Calculated properties

PBE0-D3(BJ)//ωB97X-D3(BJ) gives the reactant complex of the gas-phase oxidative addition CoCl2 + SiH2Cl2 → CoH(SiHCl2)Cl2 (quartet) (remark: not checked against measurements) a ΔH_298 with respect to the isolated reactants of -40.7 kJ mol⁻¹.